First-principles data

Sr₂MnSn₂O₈ [C2/m] by r²SCAN+U => formation energy per atom -2.40 eV atom⁻¹
Tm(SeO₃)Cl [Pnma] by r²SCAN => formation energy per atom -2.26 eV atom⁻¹
U₂Ru₂Sn [P4/mbm] by r²SCAN => formation energy per atom -0.37 eV atom⁻¹
CuMgP₄O₁₂ [C2/c] by r²SCAN => formation energy per atom -2.28 eV atom⁻¹
SrLa₂Se₄ [I4̄2d] by r²SCAN+rVV10 => formation energy per atom -2.38 eV atom⁻¹
1T'-tantalum ditelluride by r²SCAN+rVV10 => formation energy per atom -0.43 eV atom⁻¹
Ba3Yb2O5Te [P4/mmm] by r²SCAN => formation energy per atom -3.00 eV atom⁻¹
Rb₂CoS₂ [Ibam] by r²SCAN+rVV10 => formation energy per atom -1.04 eV atom⁻¹
ordered Cd₀.₈Zn₀.₂Se [R3m] by r²SCAN+rVV10 => formation energy per atom -0.73 eV atom⁻¹
Cs3Ti2Br9 [Cmc21] by r²SCAN+U+rVV10 => formation energy per atom -1.78 eV atom⁻¹ [measured: Cs3Ti2Br9 (P63/mmc): formation enthalpy = -623 kcal/mol]
ZrWO₄ [I4₁/amd] by r²SCAN+U => formation energy per atom -2.87 eV atom⁻¹
thiospinel ZnCo₂S₄ by r²SCAN => formation energy per atom -0.65 eV atom⁻¹